Co3VSe2S2 [Cmm2, no. 35] by HSE06 → calculated band gap 1.75 eV
Cs2RbPuCl6 [P21/c, no. 14] by HSE06 → calculated band gap 3.75 eV
Cs2CuVS4 [Fddd, no. 70] by HSE06 → calculated band gap 2.29 eV
Sc3Zn3N [Fd-3m, no. 227] by r2SCAN → calculated band gap 0.00 eV
La2UO6 [Immm] by HSE06 → calculated band gap 3.25 eV
ZrTiSi2 [P21/m, no. 11] by HSE06 → calculated band gap 0.00 eV
BaMgF6 [C2/m, no. 12] by HSE06 → calculated band gap 3.09 eV
Na3Er3ZrS8 [R-3m, no. 166] by HSE06 (remark: 4f levels left out) → calculated band gap 2.75 eV
gadolinium scandate (GdScO3) [R-3c, no. 167] by r2SCAN → calculated band gap 4.27 eV
2H-molybdenum diselenide by HSE06 → calculated band gap 1.39 eV [experiment: band gap 1.1 eV (2H, bulk, indirect)]
Pr2Ti2O5S2 [I4/mmm, no. 139] by HSE06 (remark: 4f levels left out) → calculated band gap 2.05 eV
Li4MnV3O8 [C2/m, no. 12] by HSE06 → calculated band gap 2.20 eV
Ba3Pt4Bi4 [Immm, no. 71] by r2SCAN+rVV10 → calculated band gap 0.00 eV
LaPtAl [Pnma, no. 62] by r2SCAN → calculated band gap 0.00 eV
Zn2AsPO7 [Cm, no. 8] by HSE06 → calculated band gap 4.73 eV
Ni-MOF-74 (C8H2Ni2O6) by HSE06 → calculated band gap 2.88 eV
BaNbRhAs2 [I-4m2, no. 119] by HSE06 → calculated band gap 0.00 eV
Mg2Pt3In [P-3m1] by r2SCAN → calculated band gap 0.00 eV
Sr(H2PO4)2 [P1] by HSE06 → calculated band gap 7.61 eV
NH4Fe(SO4)2·2H2O [P1, no. 1] by HSE06 → calculated band gap 3.39 eV
K2PbSnO4 [Pmn21, no. 31] by HSE06 → calculated band gap 3.70 eV
Tl2CaF4 [I4/mmm] by HSE06 → calculated band gap 5.02 eV
TaCoRuZn [F-43m, no. 216] by r2SCAN → calculated band gap 0.00 eV
Li2PbGeS4 [I-42m] by HSE06 → calculated band gap 3.05 eV [experiment: band gap 2.41 eV (tetragonal)]
NaPu2F7 [R-3m] by HSE06 → calculated band gap 3.83 eV
K2NaNpSe4 [P2/m] by r2SCAN+rVV10 → calculated band gap 0.65 eV
C14H12Ag2N2O4 [C2/c] by HSE06 → calculated band gap 3.25 eV
Zr2CoRu [P4/mmm] by r2SCAN → calculated band gap 0.00 eV
RbK3O2 [P-4m2] by HSE06 → calculated band gap 2.92 eV
potassium nonachlorodimolybdate(III) (K3Mo2Cl9) [P63/m, no. 176] by HSE06 → calculated band gap 3.60 eV
MgIn2VF6 [Fm-3m] by r2SCAN+U → calculated band gap 1.76 eV
Sr2PAt [R-3m, no. 166] by HSE06 → calculated band gap 2.35 eV